Computed values

According to HSE06, Rb₂HgF₄ in R3m has a computed least direct gap of 5.05 eV and an energy above competing phases of 31 meV/atom.

At the HSE06 level, Na₃MgNbO₅ in P-1 shows a computed least direct gap of 5.53 eV.

At the HSE06 level, PtGa₂WO₆ in Cmmm shows a computed least direct gap of 0.89 eV.

In the lab, GeTe (R3m) shows a density of 6.14 g/cm³. At the HSEsol level, GeTe in R-3m shows a computed least direct gap of 0.45 eV and a density of 5.79 g/cm³.